Computed values

Calculations on 2H-CoBaO3 ((0001) biaxial strain, ε = +2%) with PBE+rVV10L yield a magnetic moment of 0.20 μB/atom.
Calculations on VNbO4 [Cmmm] with revPBE yield a magnetic moment of 0.31 μB/atom.
Calculations on MnNiTi2O6 [R3] with DFT (r2SCAN) (remark: not the ground state) yield a magnetic moment of 0.70 μB/atom.
With TPSS, we obtain for RuCo2Si [Fm-3m, #225] a magnetic moment of 1.04 μB/atom.
With DFT (r2SCAN), we obtain for Fe2CoNi [P4/mmm] (+4.5% shear strain between [001] and [100]) a magnetic moment of 2.16 μB/atom.
Calculations on VMoSe4 [P-6m2, #187] (at the lattice parameters of MoVS4) with PBE+D3(BJ) yield a magnetic moment of 0.09 μB/atom.
Calculations on CoRu3 [Pmm2, #25] with LAK yield a magnetic moment of 0.36 μB/atom.
Calculations on SrTi2B2O7 [R32] with LDA+U yield a magnetic moment of 0.17 μB/atom.
Calculations on Mn2AgLi3O6 [C2/m, #12] with PBE+U yield a magnetic moment of 0.00 μB/atom.
Calculations on Mn3LaCa2O7 [Pmmm, #47] with DFT (r2SCAN) yield a magnetic moment of 0.00 μB/atom.
Calculations on PtCo2Fe [Cm, #8] (+1.5% axial strain along [001] at fixed cross-section) with DFT-PBE yield a magnetic moment of 1.62 μB/atom.
With DFT-PBE, we obtain for Ca2AsVO6 [I4/m, #87] a magnetic moment of 0.20 μB/atom.
With DFT-PBEsol, we obtain for VTiP4O14 [P1, #1] ((001) biaxial strain, ε = +2%) a magnetic moment of 0.05 μB/atom.
Calculations on NbV2TiO8 [Cmm2, #35] (shear strain of +2.25% between the [001] and [100] directions) with DFT-PBEsol yield a magnetic moment of 0.25 μB/atom.
With DFT (LDA), we obtain for Ni2PtCo3Fe2 [Pmmm, #47] a magnetic moment of 1.42 μB/atom.
With DFT (LDA), we obtain for V2Sn2Te5 [P-3m1, #164] (at the lattice parameters of Ge2V2Te5) a magnetic moment of 0.47 μB/atom.
With WC, we obtain for Co5Cu [P-3m1] (+1.6% biaxial strain in the (0001) plane) a magnetic moment of 1.37 μB/atom.
Calculations on Co2Zr [Fd-3m, #227] (at the lattice parameters of ZrW2) with DFT-PBEsol (remark: doubtful) yield a magnetic moment of 0.66 μB/atom.
As measured, FeCo (Pm-3m) has a saturation moment per atom of 2.35 μB (CuZn type, 0 K, ordered state). With WC, we obtain for FeCo [Pm-3m, #221] a magnetic moment of 2.21 μB/atom.
Calculations on MnCaSrF6 [Aea2, #41] with PBE+U yield a magnetic moment of 0.00 μB/atom.
With DFT (r2SCAN), we obtain for VNiAgF6 [P321, #150] a magnetic moment of 0.45 μB/atom.
Calculations on Cu3Co3Fe2 [P-4m2, #115] with DFT-PBEsol yield a magnetic moment of 1.30 μB/atom.
With DFT (r2SCAN), we obtain for hexagonal perovskite NiIr2Ba3O9 a magnetic moment of 0.00 μB/atom.
Calculations on CuAu2Co [C2/m, #12] (at 3 GPa) with DFT-PBEsol yield a magnetic moment of 0.44 μB/atom.
Calculations on TiVO4 [Pmn21] (+1.5% biaxial strain in the (001) plane) with DFT-PBEsol yield a magnetic moment of 0.17 μB/atom.
With rVV10, we obtain for Ge2V2Te5 [P-3m1, #164] (shear strain of +4.5% between the [1-100] and [11-20] directions) a magnetic moment of 0.45 μB/atom.
Calculations on VBaGe3O9 [P-6c2, #188] with DFT (r2SCAN) yield a magnetic moment of 0.00 μB/atom.
Calculations on SnCuEr [F-43m, #216] with DFT (r2SCAN) yield a magnetic moment of 0.98 μB/atom.
With DFT-PBEsol, we obtain for SnAu2Eu [Fm-3m, #225] a magnetic moment of 1.70 μB/atom.
Calculations on InGd [Pm-3m, #221] with DFT (r2SCAN) yield a magnetic moment of 3.74 μB/atom.
As measured, unstrained Ni (fcc, Fm-3m) has a saturation moment per atom of 0.615 μB (0 K). Calculations on Ni [Fm-3m, #225] ((001) biaxial strain, ε = -1.5%) with DFT-PBE yield a magnetic moment of 0.65 μB/atom.
With DFT (r2SCAN), we obtain for Fe8ZnMn3O16 [R3m, #160] a magnetic moment of 0.89 μB/atom.